{"compound": "Si₀.₅Ge₀.₅(100) surface with OH bound to the Si atom and H to the Ge atom of each dimer, on alternating sides of the row", "system": "F atom (bonded to Si of the surface; F-surface Si 1.65 Å) of reacted SF6 (split into F4S (with no bond to the surface) and 2 × F (on Si)), coverage 0.82 per nm²", "method": "PBEsol ΔSCF on r2SCAN+rVV10 geometries", "remark": "not checked against measurements; one random arrangement of the alloy; other products may be lower", "EB(F 1s) − EB(F 1s, F bonded to S in SF₆ gas) [eV]": -4.70}
{"compound": "α-cristobalite SiO2(101) with 4.9 single silanols per nm²", "system": "reaction O-SiH2(NHtBu)* + NH3 → O-SiH(NH2)(NHtBu)* + H2 (co-reactant's ligand exchange; following O-H* + SiH2(NHtBu)2 → O-SiH2(NHtBu)* + tBuNH2; the grafted Si is bonded to one O of the surface), 1.63 nm² cell", "method": "RPBE//r2SCAN+rVV10", "remark": "not checked against measurements", "reactant adsorption energy (negative if bound) [eV]": -0.36, "final-state energy with the by-product desorbed, referenced to the isolated reactants [eV]": -0.40}
{"compound": "Ni at the Σ13 (314̄0)[0001] STGB in hcp Ru", "system": "most stable site, one solute atom per 0.83 nm²", "method": "r²SCAN", "distance between the nickel solute and its closest ruthenium neighbor [Å]": 2.38, "Bader charge of the Ni solute [e]": -0.01, "magnetic moment of the Ni solute (Hirshfeld) [μB]": 0.00, "nickel solute atomic volume from Voronoi analysis [Å³]": 13.2}
{"compound": "indium zinc oxide (amorphous, 1 In per 1 Zn)", "system": "O atom (bonded to 2 In and 2 Zn at 2.00 to 2.13 Å), defect-free, quenched sample 6", "method": "r²SCAN", "remark": "such values missed their lab check; a learned potential made the glass", "nuclear quadrupole coupling constant C_Q of ¹⁷O [MHz]": 3.38, "electric field gradient asymmetry parameter": 0.50}
{"compound": "monoclinic hafnia", "system": "indium-nitrogen pair (In_Hf–N_O), charge +1, spin 1/2, on the O site with 3 Hf at a mean 2.08 Å, about C1 symmetry, nucleus: Hf with 7 O at 2.05 to 2.27 Å, 3.08 Å from the atom with the most spin", "method": "DD-PBE0 on HSE06 geometries", "net spin within the atom's Voronoi cell [electrons]": 0.005}
{"compound": "H atom transfer from adsorbed CH₃CCHCCH₂ to the Al-terminated NiAl(100) surface, leaving CH₃CCHCCH*", "method": "RPBE//rev-vdW-DF2", "activation energy (Ea) relative to the adsorbed reactant state [eV]": 1.12}
{"compound": "OsAl", "space_group": "Pm-3m", "system": "Zn migration by the vacancy mechanism, on Os's site, paired with a vacancy of Os", "method": "PBEsol on r2SCAN geometries", "remark": "the same calculation in r2SCAN missed its lab check; an upper bound", "Q at fixed vacancy concentration [eV]": 2.88}
{"compound": "bare β-Ga2O3(010)", "system": "surface Ga atom (bonded to 3 O, and to Br of the adsorbate; 0.1 Å below the adsorbate-free surface's top heavy atom; Ga-O 1.76 to 1.87 Å, Ga-adsorbate Br 2.57 Å) beside reacted HBr (split into Br (on Ga) and H (on O)), coverage 0.73 per nm²", "method": "r2SCAN ΔSCF on r2SCAN+rVV10 geometries", "remark": "its lab check passed, but had no case like this; the surface is metastable, as it has a lower form; its calibration, in a metal, may not carry over; other products may be lower", "BE(Ga 2p3/2) relative to E_vac of the surface prior to adsorption (single-line experimental calibration) [eV]": 1123.26}
{"compound": "amorphous mixed oxide of indium, gallium and zinc in the atomic proportions 1:1:2", "system": "Ga atom (with a share of the trapped electrons; neighbours O at 1.87, 1.89 and 1.94 Å; nearest metal Zn at 2.34 Å; 2.52 Å from the defect) at interstitial H (charge -1; as a hydroxyl; nearest metals Ga at 2.3 Å, Zn at 2.5 Å, Ga at 2.5 Å, Ga at 2.8 Å and Zn at 3.0 Å)", "method": "r²SCAN", "remark": "such values missed their lab check; a learned potential made the glass; metals trap two of the electrons, and in HSE06 such forms are almost never as stable as charge +1; includes a lasting rearrangement of the glass", "quadrupole interaction constant C_Q of the ⁷¹Ga nucleus [MHz]": -22.3, "electric field gradient asymmetry parameter": 0.62}
{"compound": "S substituting for Mo at the coincidence interface of tetragonal MoSi₂(110) with Ru(0001)", "system": "one solute atom per 1.24 nm², matched at 7:19 surface cells, rotated by 4.2°, Ru strained by 1.6% and 1.3%", "method": "r²SCAN", "remark": "not checked against measurements; an idealized interface, with no sites tried inside the Ru; the conductor would break within itself first", "ΔE_seg (substitutional in bulk MoSi₂ → Ru fracture surface, negative means binding) [eV]": -7.08}
{"compound": "V_Si–H complex near the interface of HfSiO₄ on Si(001)", "system": "3.1 Å into the Si from interface 1, the upper (001) face of Si against HfSiO4", "method": "HISS", "remark": "one site in one model; includes a wider rearrangement of the stack; the same calculation in HSE06 missed its lab check", "thermodynamic transition level ε(0/-1) relative to the Si valence band maximum [eV]": 1.04}
{"compound": "adsorbate-free InN(101̄0)", "system": "reaction GeH4(g) → GeH3* + H* (dissociative adsorption; GeH3 goes to the In atom and H to the N atom) at two bonded surface atoms (bare In and bare N), 1.61 nm² cell", "method": "HSE06-D3(BJ)//r2SCAN+rVV10", "remark": "not checked against measurements", "adsorption energy before reaction (negative if bound) [eV]": -0.51, "product energy referenced to the separated reactants [eV]": -2.79}
{"compound": "Zn/Sn co-substituted wurtzite AlN with cation-site fractions of 12.5% Zn and 12.5% Sn", "system": "stress-free, one quasi-random Al36Zn6Sn6N48 cell, uniform polarization reversal through the layered hexagonal structure", "method": "r2SCAN+rVV10", "volume per cation site at the transition state [Å³]": 21.08, "c/a ratio at the transition state": 1.301, "calculated band gap Eg (at the transition state) [eV]": 1.39}
{"compound": "cubic AuAl₂ (purple plague)", "space_group": "Fm3̄m, no. 225", "system": "yttrium dopant on an aluminum site (Y_Al), rich limits set by the pure elements or spontaneous vacancies, ignoring other compounds", "method": "r²SCAN", "remark": "not checked against measurements; may not be converged with the cell's size", "dissolution energy of Y from bulk Y (Au-rich) [eV]": -0.23, "dissolution energy of Y from bulk Y (Al-rich) [eV]": 0.50}
{"compound": "the reaction Al(CH3)2Cl* → Al(CH3)2* + Cl* on Al/Co-terminated CoAl(110) precovered with 6.6 Cl per nm²", "system": "0.91 nm² cell", "method": "r2SCAN+rVV10//rev-vdW-DF2", "remark": "the same calculation in rev-vdW-DF2 missed its lab check on clean surfaces' barriers; the energy of spin polarization is rev-vdW-DF2's; an adsorbed state may be short-lived; the program warned about an electronic state; the layer rearranges into a higher form than its reference, and a lower one may exist; no saddle, and the path may rise further; the slab's lower magnetic state isn't used", "maximum energy along the proposed reaction path, relative to the adsorbed reactant [eV]": 0.58}
{"compound": "(0001) surface of hexagonal La₂O₃, initially bare, after adsorbing 5.8 HF per square nanometre", "system": "removal of one surface atom as LaF3(g), 1.20 nm² cell", "method": "rev-vdW-DF2//r2SCAN+rVV10", "remark": "not checked against measurements; a rebuilt layer, which a real surface needn't reach; an upper bound", "lowest removal energy found among the sites, with any ligands supplied by the surface [eV]": 7.51}
{"compound": "amorphous mixed oxide of indium, gallium and zinc in the atomic proportions 3:2:1", "system": "O atom (bonded to 2 In and 1 Ga at 1.83 to 2.20 Å), defect-free, quenched sample 3", "method": "r²SCAN", "remark": "such values missed their lab check; a learned potential made the glass", "nuclear quadrupole coupling constant C_Q of ¹⁷O [MHz]": 3.85, "electric field gradient asymmetry parameter": 0.82}
{"compound": "initially bare β-Si3N4(10-10), after replacing 2.3 N per nm² by 3 Br each", "system": "reaction N(surface) + 3 HBr(g) → 3 Br(surface) + NH3(g), 1.32 nm² cell", "method": "rev-vdW-DF2//r2SCAN+rVV10", "remark": "not checked against measurements; a rebuilt layer, which a real surface needn't reach", "coverage-averaged reaction energy, 0 → this coverage [eV]": -4.54, "incremental reaction energy, averaged from 1.5 per nm² up to this coverage [eV]": -3.14}
{"compound": "amorphous In-Zn oxide (In:Zn = 1:5)", "system": "O atom (bonded to 1 In and 3 Zn; 3.12 Å from the defect) at two interstitial H from a split H2 (charge 0; as one H on metal and a hydroxyl; the metals nearest to either H are Zn at 1.6 Å, Zn at 2.4 Å, Zn at 2.5 Å, In at 2.6 Å and In at 2.7 Å)", "method": "HSE06 on r2SCAN geometries", "remark": "such values missed their lab check; a learned potential made the glass; includes a lasting rearrangement of the glass", "nuclear quadrupole coupling constant C_Q of ¹⁷O [MHz]": 0.90}
{"compound": "amorphous In-Ga-Zn oxide (In:Ga:Zn = 1:2:1)", "system": "O atom (bonded to 1 In, 2 Ga and 1 Zn; 3.71 Å from the defect) at an O vacancy with one H 3.9 Å away (charge -1; as H on metal; the missing O was bonded to 1 In, 2 Ga and 1 Zn; the metals nearest to the vacant site are Ga at 1.8 Å, In at 2.0 Å, In at 2.2 Å, Zn at 2.5 Å and In at 3.2 Å)", "method": "r²SCAN", "remark": "not checked against measurements; a learned potential made the glass; the structure isn't a minimum in HSE06; metals trap two of the electrons, and in HSE06 such forms are almost never as stable as charge +1; without the cell's charged background, about 0.2 eV higher per unit of positive charge; with the core hole its sign may differ", "initial-state ΔBE(O 1s) vs. the O mean in the defect-free film [eV]": -0.08, "initial-state oxygen 1s core-electron binding energy minus that of the same atom without the defect [eV]": 0.02}
{"compound": "InAlP2", "space_group": "P-4m2", "system": "B on P's site", "method": "r2SCAN with HSE06 band edges", "highest stable charge state [e]": 0.00, "lowest thermodynamically stable charge state [e]": -2}
{"compound": "reaction TiCpCl* → TiCl* + (Cp)* on Si/Ti-terminated C54-TiSi2(131) (axes a < b < c)", "method": "RPBE//rev-vdW-DF2", "remark": "this method puts whole depositions too far uphill", "energy of reaction with all species adsorbed separately [eV]": 0.90}
{"compound": "amorphous In-Ga-Zn oxide (In:Ga:Zn = 10:1:1)", "system": "O atom (bonded to 3 In and 1 Ga; 3.65 Å from the defect) at an O vacancy (charge +2; the missing O was bonded to 4 In; nearest metals In at 2.1 Å, In at 2.2 Å, In at 2.5 Å, In at 2.7 Å and In at 3.0 Å)", "method": "r²SCAN", "remark": "such values missed their lab check; a learned potential made the glass; includes a lasting rearrangement of the glass", "nuclear quadrupole coupling constant C_Q of ¹⁷O [MHz]": 2.04, "electric field gradient asymmetry parameter": 0.50}
{"compound": "SiO2 on 4H-SiC(11-20)", "system": "C atom (bonded to 1 C at 1.57 Å and 3 Si at 1.93 to 1.95 Å; 1.7 Å from the defect's centre; 3.9 Å into the 4H-SiC from the interface) at a Si vacancy (charge +1; spin moment 1 μB; 5.3 Å into the 4H-SiC from the interface) in a stack", "method": "PBEsol ΔSCF on HSE06 geometries", "remark": "atoms' shifts narrowly missed their lab check; one small model of the interface; atoms move off their sites", "initial-state contribution to the C 1s core-level shift relative to the same atom without the defect [eV]": 1.06, "core-hole screening contribution to the C 1s shift with respect to the same atom in the absence of the defect [eV]": -0.07}